Computed values

scalar-relativistic LDA run on an isolated pair of neutral Ne and K atoms, lowest electronic state found, relative to the separate atoms (remark: not checked against measurements) finished: interaction energy ΔE_int at 0.9 Å = 67.80 eV, interaction energy ΔE_int at 1 Å = 47.10 eV, interaction energy ΔE_int at 1.1 Å = 33.61 eV, interaction energy ΔE_int at 1.2 Å = 23.84 eV, interaction energy ΔE_int at 1.3 Å = 16.54 eV, interaction energy ΔE_int at 1.4 Å = 11.22 eV
PBE0-D3(BJ)//ωB97X-D3(BJ) run on electron-induced loss of a singly charged fluorine cation from gas-phase CH2FCF3 leaving neutral CF3CH2 and 2 free electrons, parent molecule: 1,1,1,2-tetrafluoroethane finished: minimum energy thermochemically required for the reaction at 0 K = 22.01 eV
r2SCAN+rVV10 run on Pca2₁ Hf0.5Zr0.5O2 with an uncompensated oxygen-vacancy concentration of 3.12% of the O sublattice, (111) film with εxx = εyy = -2% in the film plane, one quasirandom Hf16Zr16O62 supercell, monodomain, index 1 for the long axis, index 3 for the polarization direction relative to fluorite (remark: not checked against measurements) finished: elastic stiffness constant C11 = 426 GPa, elastic stiffness constant C22 = 399 GPa, elastic stiffness constant C33 = 342 GPa, elastic stiffness constant C23 = 129 GPa, elastic stiffness constant C13 = 132 GPa, elastic stiffness constant C12 = 183 GPa
PW6B95-D3(BJ)//ωB97X-D3(BJ) run on the gas-phase protolysis MoF6 + CH3OH → Mo(CH3O)F5 + HF (remark: the same calculation in ωB97M-V missed its lab check on activation energies) finished: singlet TS enthalpy relative to isolated reactants (T = 298 K) = 37.8 kJ mol⁻¹
harmonic free energies on r2SCAN+rVV10//rev-vdW-DF2 run on PF3 adlayer on the Si-terminated Mo3Si (110) facet, 1.35 nm² surface supercell (remark: not checked against measurements; rough, and ignores reactions) finished: θeq at 200 °C and 10 Pa PF3 = 3.7 per nm², θeq at 300 °C and 10 Pa PF3 = 2.2 per nm², θeq at 400 °C and 10 Pa PF3 = 0.0 per nm²
DFT (PBEsol) run on GaN in the zinc blende structure with beryllium occupying 6.25% of the cation sites and compensating vacancies at 2.08% of the nitrogen sites, stress-free, Ga45Be3N47 SQS supercell, one configuration (remark: the same calculation in HSE06 missed its lab check) finished: calculated energy gap (counting any defect levels) = 1.2 eV
r2SCAN+rVV10//rev-vdW-DF2 run on reaction AlH(Me-amd)* → Al(Me-amd)* + H* on Al-terminated θ-CuAl2(001), Me-amd: N,N'-dimethylacetamidinate (remark: the same calculation in rev-vdW-DF2 missed its lab check) finished: forward activation barrier from the adsorbed reactant = 0.71 eV
RPBE//r2SCAN+rVV10 run on clean GaP(110), reaction As (adatom) + P (top layer) → As (top layer) + P (adatom) (an adatom's exchange into the top layer), 1.25 nm² cell (remark: not checked against measurements) finished: ΔrE = 0.46 eV
rev-vdW-DF2//r2SCAN+rVV10 run on clean TiN(100) surface, reaction MoCp2H2 → MoH2(C5H5)* + C5H5* (MoCp2H2 = bis(cyclopentadienyl)dihydridomolybdenum) at a full inhibitor layer of bis(dimethylamino)dimethylsilane (bound by SiMe2(NMe2)2 → SiC4H12N* + C2H6N*; 1.1 per nm²), 1.78 nm² surface unit cell (remark: not checked against measurements; its electronic state is in doubt) finished: reaction barrier from the adsorbed state = 2.57 eV
rev-vdW-DF2 run on splitting of surface-bound SiHBr2 into surface-bound SiBr2 and one hydrogen adatom on the silicon/titanium-terminated (131) face of C54 TiSi2 (a-axis shortest, c-axis longest) (remark: this method missed its lab check; a reactant or product has no intact minimum) finished: forward activation barrier from the adsorbed reactant = 0.76 eV
r2SCAN meta-GGA run on 4H-SiC (P63mc), Cr on C's site, on the 2a site with 4 Si neighbours at a mean 1.89 Å (remark: this charge state isn't settled) finished: Bader charge of the Cr atom in charge state +2 = 0.54 e
ωB97M-V//ωB97X-D3(BJ) run on the gas-phase dissociation AsH(tBu) → AsH + tBu (remark: not checked against measurements) finished: ΔE_diss(0 K) = 2.22 eV